DFT results

DFT-r2SCAN gives Mg2Rh2Al [P4/mbm, #127] an unscreened plasma energy of the conduction electrons of 4.30 eV, an unscreened plasma energy (minimum over polarisation directions) of 2.75 eV, a lowest plasmon energy of 13.61 eV, an onset of interband transitions of 0.40 eV, a solar absorptance of an opaque sample of 46 % and a luminous transmittance T_lum for a 10 nm thin film of 30 %.